SbO2 in Pna21; r2SCAN; mean on-site interatomic force constant (IFC) for Sb: 394 N/m; mean on-site interatomic force constant (IFC) for O: 223 N/m
monoclinic YAg3Sc2Se6 in C2/m; r2SCAN; mean on-site interatomic force constant (IFC) for Ag: 18 N/m; mean on-site interatomic force constant (IFC) for Y: 107 N/m; mean on-site interatomic force constant (IFC) for Sc: 90 N/m; mean on-site interatomic force constant (IFC) for Se: 86 N/m
monoclinic CaY2Te4 in P2/m; r2SCAN+rVV10; mean on-site interatomic force constant (IFC) for Ca: 64 N/m; mean on-site interatomic force constant (IFC) for Y: 102 N/m; mean on-site interatomic force constant (IFC) for Te: 82 N/m
Mg2ScWO6 in P1; r2SCAN+U; mean on-site interatomic force constant (IFC) for Mg: 165 N/m; mean on-site interatomic force constant (IFC) for Sc: 262 N/m; mean on-site interatomic force constant (IFC) for W: 565 N/m; mean on-site interatomic force constant (IFC) for O: 214 N/m
monoclinic Sr2NdSbO6 in P2_1/c; r2SCAN; mean on-site interatomic force constant (IFC) for Sr: 105 N/m; mean on-site interatomic force constant (IFC) for Nd: 248 N/m; mean on-site interatomic force constant (IFC) for Sb: 569 N/m; mean on-site interatomic force constant (IFC) for O: 174 N/m
Ag6PdF12 in R-3; r2SCAN; mean on-site interatomic force constant (IFC) for Ag: 104 N/m; mean on-site interatomic force constant (IFC) for Pd: 639 N/m; mean on-site interatomic force constant (IFC) for F: 77 N/m
MgMnTeO6 in P-31c; r2SCAN+U; mean on-site interatomic force constant (IFC) for Mg: 102 N/m; mean on-site interatomic force constant (IFC) for Mn: 516 N/m; mean on-site interatomic force constant (IFC) for Te: 748 N/m; mean on-site interatomic force constant (IFC) for O: 257 N/m
triclinic C8H18Cl4Si2 in P-1; r2SCAN+rVV10; mean on-site interatomic force constant (IFC) for Si: 365 N/m; mean on-site interatomic force constant (IFC) for C: 765 N/m; mean on-site interatomic force constant (IFC) for H: 222 N/m; mean on-site interatomic force constant (IFC) for Cl: 107 N/m
rhombohedral PdRuF6 in R-3; r2SCAN; mean on-site interatomic force constant (IFC) for Pd: 205 N/m; mean on-site interatomic force constant (IFC) for Ru: 677 N/m; mean on-site interatomic force constant (IFC) for F: 139 N/m
tetragonal Ca3Mn2Si3O12 in I4_1/a; r2SCAN+U; mean on-site interatomic force constant (IFC) for Ca: 150 N/m; mean on-site interatomic force constant (IFC) for Mn: 313 N/m; mean on-site interatomic force constant (IFC) for Si: 667 N/m; mean on-site interatomic force constant (IFC) for O: 272 N/m
Na4PbGe2S6 in C2; r2SCAN; mean on-site interatomic force constant (IFC) for Na: 30 N/m; mean on-site interatomic force constant (IFC) for Pb: 56 N/m; mean on-site interatomic force constant (IFC) for Ge: 259 N/m; mean on-site interatomic force constant (IFC) for S: 103 N/m
RaFe2Se4 in I4/m; r2SCAN+rVV10; mean on-site interatomic force constant (IFC) for Ra: 32 N/m; mean on-site interatomic force constant (IFC) for Fe: 184 N/m; mean on-site interatomic force constant (IFC) for Se: 112 N/m
double perovskite La2MgIrO6; r2SCAN; mean on-site interatomic force constant (IFC) for La: 157 N/m; mean on-site interatomic force constant (IFC) for Mg: 179 N/m; mean on-site interatomic force constant (IFC) for Ir: 614 N/m; mean on-site interatomic force constant (IFC) for O: 173 N/m
Eu2PdSi3 in P6/mmm; r2SCAN; mean on-site interatomic force constant (IFC) for Eu: 83 N/m; mean on-site interatomic force constant (IFC) for Pd: 115 N/m; mean on-site interatomic force constant (IFC) for Si: 140 N/m
MnFeTi2O6 in P1; r2SCAN+U; mean on-site interatomic force constant (IFC) for Mn: 137 N/m; mean on-site interatomic force constant (IFC) for Fe: 145 N/m; mean on-site interatomic force constant (IFC) for Ti: 366 N/m; mean on-site interatomic force constant (IFC) for O: 198 N/m
orthorhombic Tb2SiO4Se in Pbcm; r2SCAN; mean on-site interatomic force constant (IFC) for Tb: 187 N/m; mean on-site interatomic force constant (IFC) for Si: 726 N/m; mean on-site interatomic force constant (IFC) for O: 282 N/m; mean on-site interatomic force constant (IFC) for Se: 102 N/m